Computed values

Fd-3m MgAl2O4(110) on Pm-3m NiAl(110) by r²SCAN+rVV10 (remark: an idealized interface; this method failed its lab check) => inverse interface capacitance with frozen ions 2.7 m²/F, added equivalent oxide thickness with frozen ions 0.9 Å
Pn-3m SiC2N4(100) (distorted by relaxation)/phosphorene stack by r²SCAN+rVV10 (remark: an idealized interface; this method failed its lab check) => inverse interface capacitance with frozen ions -2.7 m²/F, added equivalent oxide thickness with frozen ions -0.9 Å